{"formula": "α-alumina", "case": "O self-interstitial next to Al-site Ge, charge 0, spin 1/2, about C1 symmetry, nucleus: O with 1 Ge at 1.84 Å, 1 O at 1.85 Å and 2 Al at 1.90 to 2.02 Å, part of the defect, 1.85 Å from the atom with the most spin", "xc": "DD-PBE0 on HSE06 geometries", "remark": "this charge is never the stable one", "¹⁷O isotropic hyperfine coupling constant [MHz]": -74.1, "anisotropic part b of the ¹⁷O hyperfine interaction (A∥ = a_iso + 2b) [MHz]": -77.9, "¹⁷O NQCC [MHz]": 5.12, "net unpaired spin inside the atomic Voronoi polyhedron [electrons]": 0.431}
{"formula": "HfO2", "sg": "Pca21", "case": "Si on Hf's site next to Si on Hf's site, charge +1, spin 1/2, about C1 symmetry, nucleus: O with 1 Si at 1.76 Å and 2 Hf at 2.17 to 2.29 Å, 2.23 Å from the atom with the most spin", "xc": "PBEsol on HSE06 geometries", "remark": "a lower, rearranged state exists; the electron may be partly the host's own", "¹⁷O isotropic hyperfine coupling constant [MHz]": -29.6, "anisotropic part b of the ¹⁷O hyperfine interaction (A∥ = a_iso + 2b) [MHz]": -42.5, "¹⁷O NQCC [MHz]": -2.53, "net unpaired spin inside the atomic Voronoi polyhedron [electrons]": 0.264}
{"formula": "ordered Hf₀.₅Zr₀.₅O₂", "sg": "Pc, #7", "case": "vacant O site next to Hf-site Ga, polar orthorhombic phase, Hf and Zr in alternate (001) planes, charge +2, spin 1/2, on the O site with 2 Hf and 1 Zr at a mean 2.11 Å, about C1 symmetry, nucleus: O with 2 Zr at 2.13 to 2.45 Å and 2 Hf at 2.18 to 2.25 Å, 2.79 Å from the atom with the most spin", "xc": "hybrid DFT (HSE06)", "¹⁷O isotropic hyperfine coupling constant [MHz]": -6.23, "anisotropic part b of the ¹⁷O hyperfine interaction (A∥ = a_iso + 2b) [MHz]": -5.46, "¹⁷O NQCC [MHz]": -1.68, "η": 0.77, "net unpaired spin inside the atomic Voronoi polyhedron [electrons]": 0.028, "site-projected net spin of s character (PAW sphere) [electrons]": 0.001}
{"formula": "monoclinic zirconia", "case": "Zr-site Si next to Zr-site Hf, charge -1, spin 1/2, about C1 symmetry, nucleus: O with 1 Si at 1.67 Å and 2 Zr at 2.12 to 2.20 Å, 1.67 Å from the atom with the most spin", "xc": "PBEsol on HSE06 geometries", "¹⁷O isotropic hyperfine coupling constant [MHz]": -47.7, "anisotropic part b of the ¹⁷O hyperfine interaction (A∥ = a_iso + 2b) [MHz]": -8.97, "¹⁷O NQCC [MHz]": -2.61, "net unpaired spin inside the atomic Voronoi polyhedron [electrons]": 0.057}